Simulation summary

r²SCAN+rVV10 predicts that LaCu3PO [P4/nmm] has a highest plasma frequency of any direction of 4.31 eV and a difference between the highest and the lowest plasma frequency of 3.92 eV.
r²SCAN+rVV10 gives rhombohedral SrCu2Ga [R-3m, #166] a highest plasma frequency of any direction of 6.91 eV and a difference between the highest and the lowest plasma frequency of 4.47 eV.
r²SCAN+rVV10 predicts that tetragonal BaMgRh2H4 [P4/mmm, #123] has a highest plasma frequency of any direction of 6.31 eV and a difference between the highest and the lowest plasma frequency of 2.66 eV.
r²SCAN+rVV10 gives tetragonal Ti2In5 [P4/mbm, #127] a highest plasma frequency of any direction of 3.01 eV and a difference between the highest and the lowest plasma frequency of 1.21 eV.
r²SCAN+rVV10 gives rhombohedral Li6MgO [R-3m, #166] a highest plasma frequency of any direction of 5.10 eV and a difference between the highest and the lowest plasma frequency of 4.70 eV.
r²SCAN+rVV10 gives hexagonal Y2Zn3Si [P6/mmm, #191] a highest plasma frequency of any direction of 5.34 eV and a difference between the highest and the lowest plasma frequency of 1.66 eV.
r²SCAN+rVV10 gives alpha-ThSi2-type lanthanum digermanide a highest plasma frequency of any direction of 4.88 eV and a ratio of the middle to the lowest plasma frequency of 1.0.
r²SCAN+rVV10 gives rhombohedral TlTa2S4 [R-3m, #166] a highest plasma frequency of any direction of 4.18 eV and a difference between the highest and the lowest plasma frequency of 3.56 eV.
r²SCAN+rVV10 predicts that Sr5Ag6Te2 [P-3m1] has a highest plasma frequency of any direction of 4.58 eV and a difference between the highest and the lowest plasma frequency of 4.06 eV.
r²SCAN+rVV10 gives tetragonal Hf2TaTe2 [I4/mmm, #139] a highest plasma frequency of any direction of 4.14 eV and a difference between the highest and the lowest plasma frequency of 2.09 eV.
r²SCAN+rVV10 gives hexagonal La2Ru2I [P6_3/mmc, #194] a highest plasma frequency of any direction of 2.23 eV and a ratio of the middle to the lowest plasma frequency of 4.1.
r²SCAN+rVV10 gives tetragonal Ti4Au3Cd5 [P4/mmm, #123] a highest plasma frequency of any direction of 4.54 eV and a difference between the highest and the lowest plasma frequency of 1.41 eV.
r²SCAN+rVV10 predicts that RbCu6P2 [P4/mmm] has a highest plasma frequency of any direction of 5.48 eV and a difference between the highest and the lowest plasma frequency of 4.39 eV.
r²SCAN+rVV10 gives tetragonal Ta2Ni3 [P4/nmm, #129] a highest plasma frequency of any direction of 4.42 eV and a difference between the highest and the lowest plasma frequency of 2.11 eV.
r²SCAN+rVV10 gives LaCuSb2 [P4/nmm] a highest plasma frequency of any direction of 5.84 eV and a ratio of the middle to the lowest plasma frequency of 3.9.
r²SCAN+rVV10 predicts that hexagonal Ca2Au2SiAs [P-6m2, #187] has a highest plasma frequency of any direction of 4.89 eV and a difference between the highest and the lowest plasma frequency of 3.41 eV.